Simulation summary

* monoclinic HfO₂ in #14, vacancy–hydrogen defect pair (V(Hf)–Hᵢ), total magnetization (μB): 0 for q = +1, 1 for q = 0, metastable minimum for q = 0: DD-r²SCAN (remark: a lower electronic state was found; such values missed their lab check) E(q = +1, R_eq of q = 0) − E(q = +1, R_eq of q = +1) 2.41 eV, E(q = 0, R_eq of q = +1) − E(q = 0, R_eq of q = 0) 4.24 eV